Calculations on InB3P4 (P-4m2) with PET-OMat-S (machine-learned potential) yield a minimum optical phonon frequency ω_min at the Γ point (imaginary modes negative) of 84.67 cm-1. Calculations on WC-type NbN (+2% uniaxial strain along [11-20], other dimensions held) with PBEsol yield a ⟨d_NN⟩ of 2.220 Å, a smallest first-neighbour distance of niobium of 2.220 Å and a maximum distance from Nb to its first-shell neighbors of 2.234 Å. Experimentally, SiC (F-43m) has an electron mobility of 1000 cm²/(V s) (3C, low field) and a hole mobility of 0.005 m²/(V s), or 50 cm²/(V s) (3C, 300 K, undoped). Calculations on 3C-SiC (F-43m) with PBEsol on HSE06 bands+SOC yield an isotropic average of the electron mobility at T = 300 K of 2053 cm²/Vs, a longitudinal electron mobility (parallel to stress, 300 K) of 2053 cm²/Vs, a mean electron mobility transverse to the applied stress at 300 K of 2053 cm²/Vs, a 300 K hole mobility μ_p, avg. over crystal directions of 168.2 cm²/Vs, a hole mobility along the stress direction at 300 K of 168.2 cm²/Vs and a mean hole mobility transverse to the applied stress at 300 K of 168.2 cm²/Vs. With PBEsol, we obtain for Al1 N4 Sc3 (I4/mmm) (+0.5% biaxial strain in the (001) plane) a B_0 of 213 GPa. With MACE-MPA-0 (machine-learned potential), we obtain for Al1 Ga1 N2 (P-4m2) a V/N of 11.2 A^3/atom. Calculations on rhombohedral NaN3 with LDA yield a hole effective mass (harmonic mean over directions) of 1.937 m0, a c11 of 42.33 GPa, a c12 of 21.07 GPa, a c13 of 31.71 GPa and a c33 of 123.4 GPa. Calculations on In1 N2 Sc1 (R3m) with LDA yield a V/N of 14.5 A^3/atom. Calculations on N1 Na1 Zn1 (F-43m) with PBEsol yield a minimum optical phonon frequency ω_min at the Γ point (imaginary modes negative) of 225.2 cm-1.